DFT results

Q: What does r²SCAN give for Sr3CrN3 (space group P63/m)?
A: The Bader partial charge averaged over Sr sites is 1.38 e, the Bader partial charge averaged over Cr sites is 1.07 e and the Bader partial charge averaged over N sites is -1.63 e.

Task: estimate the r²SCAN result for CuNi8Zr3 (space group R3m).
Answer: Bader partial charge averaged over Zr sites 1.55 e, Bader partial charge averaged over Ni sites -0.56 e and Bader partial charge averaged over Cu sites -0.19 e

Q: What does r²SCAN give for NbVMnNi9 (space group R3m)?
A: The Bader partial charge averaged over Nb sites is 1.27 e, the Bader partial charge averaged over V sites is 1.16 e, the Bader partial charge averaged over Mn sites is 0.77 e and the Bader partial charge averaged over Ni sites is -0.36 e.

Q: What does r2SCAN+U give for FeBiF6 (space group R-3)?
A: The Bader partial charge averaged over Bi sites is 2.32 e, the Bader partial charge averaged over Fe sites is 2.16 e and the Bader partial charge averaged over F sites is -0.75 e.

Task: estimate the r2SCAN+rVV10 result for C12H19Cl3O2 (space group P2_1).
Answer: Bader partial charge averaged over C sites 0.23 e, Bader partial charge averaged over H sites 0.01 e, Bader partial charge averaged over O sites -1.17 e and Bader partial charge averaged over Cl sites -0.16 e

Task: estimate the r2SCAN+rVV10 result for Y5Te4Se (space group I4/mmm).
Answer: Bader partial charge averaged over Y sites 1.60 e, Bader partial charge averaged over Te sites -1.56 e and Bader partial charge averaged over Se sites -1.78 e

Q: What does r2SCAN+rVV10 give for TlBr2 (space group I4_1/a)?
A: The Bader partial charge averaged over Tl sites is 0.92 e and the Bader partial charge averaged over Br sites is -0.46 e.

Task: estimate the r²SCAN result for CuPt3Sr2Ge4 (space group P-4m2).
Answer: Bader partial charge averaged over Sr sites 1.42 e, Bader partial charge averaged over Pt sites -1.15 e, Bader partial charge averaged over Cu sites -0.07 e and Bader partial charge averaged over Ge sites 0.17 e